Formula, Space group, System, Theory, Remark, Result
MgCrCl6, No. 148, -, r²SCAN+SOC, -, density of states N(E) averaged over approximately EF ± 0.2 eV 0.487 states/eV per atom; largest local spin magnetic moment μ_spin 2.520 Bohr magnetons; maximum absolute local orbital moment 0.024 Bohr magnetons
Cu3Sn4, C2/m, -, r2SCAN, -, density of states N(E) averaged over approximately EF ± 0.2 eV 0.340 states/eV per atom
BaN2, No. 15, -, r2SCAN, -, density of states N(E) averaged over approximately EF ± 0.2 eV 0.473 states/eV per atom
LaNiAs, No. 109, using the LaPtAs cell parameters, rev-vdW-DF2, -, density of states N(E) averaged over approximately EF ± 0.2 eV 0.587 states/eV per atom
YFe2SiP, No. 107, -, LDA, -, density of states N(E) averaged over approximately EF ± 0.2 eV 0.532 states/eV per atom
Mn3PdC, No. 221, -, N12, not the ground state, density of states N(E) averaged over approximately EF ± 0.2 eV 1.111 states/eV per atom; DOS spin polarization near EF 21.18 %; largest local spin magnetic moment μ_spin 2.549 Bohr magnetons
Ru2CuAl, P4/mmm, -, LAK, -, density of states N(E) averaged over approximately EF ± 0.2 eV 0.771 states/eV per atom
Mg2ZnIn, No. 65, -, LDA, doubtful, density of states N(E) averaged over approximately EF ± 0.2 eV 0.333 states/eV per atom
Ba2SnNbO6, No. 225, -, TPSS, -, density of states N(E) averaged over approximately EF ± 0.2 eV 0.185 states/eV per atom
CdRhF6, No. 148, using the HgRhF6 cell parameters, PBEsol, -, density of states N(E) averaged over approximately EF ± 0.2 eV 0.856 states/eV per atom; DOS spin polarization near EF -97.27 %; largest local spin magnetic moment μ_spin 0.582 Bohr magnetons
W2B, I4/mcm, +1.5% biaxial strain in the (110) plane, optB88-vdW, -, density of states N(E) averaged over approximately EF ± 0.2 eV 0.573 states/eV per atom
ordered Mg0.5Zn1.5Ni, No. 191, using the MgPd2Zn3 cell parameters, r2SCAN, -, density of states N(E) averaged over approximately EF ± 0.2 eV 0.431 states/eV per atom; largest local spin magnetic moment μ_spin 0.000 Bohr magnetons
Sb4GaNAs4, No. 82, using the In4GaNAs4 cell parameters, MVS, -, density of states N(E) averaged over approximately EF ± 0.2 eV 0.311 states/eV per atom
YTi3, No. 63, using the ScTi3 cell parameters, rev-vdW-DF2, -, density of states N(E) averaged over approximately EF ± 0.2 eV 0.971 states/eV per atom
InSn, No. 194, -, HSE06, -, density of states N(E) averaged over approximately EF ± 0.2 eV 0.419 states/eV per atom
SrAu4ZnIn, No. 119, -, LDA, -, density of states N(E) averaged over approximately EF ± 0.2 eV 0.368 states/eV per atom
Nb3Si5As, No. 5, -, HSE06, -, density of states N(E) averaged over approximately EF ± 0.2 eV 0.212 states/eV per atom; GH 152.7 GPa; isotropic Young's modulus in the Voigt–Reuss–Hill (VRH) scheme 359.8 GPa; νH 0.178; polycrystalline P-wave velocity 7.918 km/s; polycrystalline shear wave velocity 4.954 km/s
Sc2HfGa, No. 123, -, HSEsol, -, density of states N(E) averaged over approximately EF ± 0.2 eV 0.657 states/eV per atom; average band velocity magnitude at EF 3.963 10⁵ m/s; GH 56.58 GPa; isotropic Young's modulus in the Voigt–Reuss–Hill (VRH) scheme 139.7 GPa; single-crystal elastic constant C11 161.1 GPa; single-crystal elastic constant C12 28.18 GPa
W2VMo, No. 225, -, AM05+SOC, -, density of states N(E) averaged over approximately EF ± 0.2 eV 0.441 states/eV per atom
TaSe2, No. 166, "under biaxial strain of +3% in the (0001) plane, other dimensions fixed", HSE06+D3(BJ), -, density of states N(E) averaged over approximately EF ± 0.2 eV 0.482 states/eV per atom; average band velocity magnitude at EF 5.704 10⁵ m/s; strain energy per atom 20.08 meV per atom; mean in-plane stress (negative in compression) 5.016 GPa
BaAg2Si2, I4/mmm, -, HSE06, -, density of states N(E) averaged over approximately EF ± 0.2 eV 0.317 states/eV per atom; GH 41.83 GPa; isotropic Young's modulus in the Voigt–Reuss–Hill (VRH) scheme 103.8 GPa; single-crystal elastic constant C11 113.8 GPa; single-crystal elastic constant C12 32.73 GPa; single-crystal elastic constant C13 47.87 GPa
CrB-type VB, Cmcm, +1.2% biaxial strain in the (100) plane, PBEsol, -, density of states N(E) averaged over approximately EF ± 0.2 eV 0.317 states/eV per atom; average band velocity magnitude at EF 3.990 10⁵ m/s; strain energy per atom 5.123 meV per atom; mean in-plane stress (negative in compression) 7.570 GPa
CoNiAgAl, No. 25, -, optB88-vdW, -, density of states N(E) averaged over approximately EF ± 0.2 eV 0.976 states/eV per atom; average band velocity magnitude at EF 2.316 10⁵ m/s; DOS spin polarization near EF -42.16 %; largest local spin magnetic moment μ_spin 0.864 Bohr magnetons
MgZrRu4, No. 216, under biaxial strain of +3% in the (001) plane, PBEsol, -, density of states N(E) averaged over approximately EF ± 0.2 eV 1.111 states/eV per atom; strain energy per atom 13.10 meV per atom; mean in-plane stress (negative in compression) 4.705 GPa
Gd3Te2Se, No. 164, -, PBEsol, not the ground state, density of states N(E) averaged over approximately EF ± 0.2 eV 1.452 states/eV per atom; DOS spin polarization near EF -66.14 %; GH 33.18 GPa; isotropic Young's modulus in the Voigt–Reuss–Hill (VRH) scheme 85.15 GPa; single-crystal elastic constant C11 108.6 GPa; single-crystal elastic constant C12 32.45 GPa
LaNi2P2, No. 139, -, HSEsol+SOC, -, density of states N(E) averaged over approximately EF ± 0.2 eV 0.280 states/eV per atom
V2Ir3, No. 139, -, PBEsol, -, density of states N(E) averaged over approximately EF ± 0.2 eV 1.478 states/eV per atom
In3BN2P2, No. 115, -, HSE06, -, density of states N(E) averaged over approximately EF ± 0.2 eV 0.055 states/eV per atom
TaNbCu3Al3, No. 99, under biaxial strain of -3% in the (001) plane, HSEsol, -, density of states N(E) averaged over approximately EF ± 0.2 eV 0.315 states/eV per atom; strain energy per atom 21.83 meV per atom; mean in-plane stress (negative in compression) -8.382 GPa
Pt2AgGa, No. 139, -, HSE06, -, density of states N(E) averaged over approximately EF ± 0.2 eV 0.198 states/eV per atom; average band velocity magnitude at EF 12.40 10⁵ m/s
TaCuGa2, No. 123, -, MS1, -, density of states N(E) averaged over approximately EF ± 0.2 eV 0.222 states/eV per atom; average band velocity magnitude at EF 7.652 10⁵ m/s
Hf4AgGa, I422, -, HSE06, -, density of states N(E) averaged over approximately EF ± 0.2 eV 0.864 states/eV per atom